PtSe4V (C2/m, #12); r²SCAN+rVV10; average volume per atom: 21 Å³ per atom
Ca2Cl2OS (C2, #5); TASK; direction-averaged hole mass mh (harmonic mean): 1.878 mₑ